First-principles data

Calculations on the (100) surface of YRh2B2C (I4/mmm) (5.6 Å film) with r2SCAN yield a density of electronic states g(E) within roughly 0.2 eV on either side of the Fermi level of 0.342 states/eV per atom.
Calculations on the (001) face of ZnNaKSe2 (#15) (5.4 Å film) with r2SCAN+D3(BJ) yield an electron affinity of 2.2 eV.
Calculations on the (110) surface of CrRh8 (I4/mmm) (11.3 Å film) with mBEEF yield an electron work function of 4.9 eV.
Calculations on SnZrO4 (#51) with HSE06 yield a calculated band gap Eg of 3.6 eV.
With HSE06, we obtain for the (010) face of Co6NbTi5 (#71) (9.7 Å film) a calculated band gap Eg of 0.0 eV.
Calculations on Cu2AsSe2S (#36) with PET-OMat-S (machine-learned potential) yield a G_Hill of 14.59 GPa, a Young's modulus (Voigt–Reuss–Hill average) of 39.72 GPa, a Poisson's ratio (Voigt–Reuss–Hill average) of 0.361, a longitudinal wave velocity of the polycrystalline aggregate of 3.737 km s⁻¹, a shear sound speed (polycrystalline) of 1.741 km s⁻¹ and a ΘD (elastic) of 206.6 K.
With r2SCAN, we obtain for a neutral palladium vacancy in Ni9PdPt2 (#123) (48-atom cell) a mean outward displacement of first-shell atoms from the defect site of -0.065 angstrom and a maximum host-atom displacement Δr_max of 0.075 angstrom.
With r2SCAN, we obtain for Mo6Ta2Ti (#162) a calculated band gap Eg of 0.0 eV.
With r2SCAN+rVV10, we obtain for a neutral indium vacancy in GaInScN3 (#9) (36-atom cell) a net spin magnetisation per cell of 3 μB and a maximum local spin moment of 0.654 μB.
With r2SCAN, we obtain for strontium at the lanthanum position in LaBaO (#129) (1 in 8) a substitution energy of 0.0 eV.
Calculations on a neutral magnesium vacancy (next to 12 Mg) in BiInMg14 (#187) (48-atom cell, from the pure elements) with PBEsol (remark: doubtful) yield a defect formation energy of 0.8 eV.
Calculations on phosphorus at the selenium position (site 2 of 2) in a sheet of ordered MoS0.5SeTe0.5 (1 in 12) with PBEsol yield a net spin magnetisation per cell of 1 μB and a maximum local spin moment of 0.218 μB.